First-principles data

At the r²SCAN+SOC level, a neutral vacant magnesium site (next to 2 Mg and 6 Pd) in rhombohedral Mg4 Pd3 [R3̄] (Pd-rich case, periodic cell with 28 atoms) (remark: doubtful: it includes the strain energy of another functional's geometry) shows a defect formation energy of -0.90 eV.
At the rMS-RPBEl level, neutral antisite platinum on the calcium sublattice in tetragonal Ca1 Ga2 Pt2 [P4/nmm] (30-atom supercell, elemental reference states) (remark: doubtful: it includes the strain energy of another functional's geometry) shows a defect formation energy of 3.02 eV.